Simulation summary

crystal, case, method, remark, surface stress along the cell's 5.34 Å edge (positive if tensile) [N/m], surface stress perpendicular to the cell's 5.34 Å edge (positive if tensile) [N/m], magnitude of the shear surface stress along the cell's 5.34 Å edge [N/m]
unsupported (112) thin film of I41/amd anatase TiO2 with a thickness of 6 metal-atom layers, with 1 × (3 O replaced by 2 N) on each face per 29 Å² cell, r2SCAN+rVV10, not checked against measurements, 3.91, 7.85, 0.01